{"compound": "bare (010) face of beta-Ga2O3", "system": "surface Ga atom (bonded to 3 O, and to Cl of the adsorbate; level with the adsorbate-free surface's top heavy atom; one of 2 alike) beside intact adsorbed HfCl4, areal coverage of 0.73 per square nanometer", "method": "r2SCAN on r2SCAN+rVV10 geometries", "remark": "the surface is metastable, as it has a lower form; at best metastable, as a reacted form is lower; a bond of the surface opens", "Bader effective charge of gallium in the ground state [e]": 1.84, "Q_Bader of Ga (final state, incl. core-hole charge) [e]": 2.18, "range (max − min) of Ga 2p3/2 shifts over like atoms in the initial-state approximation [eV]": 0.06}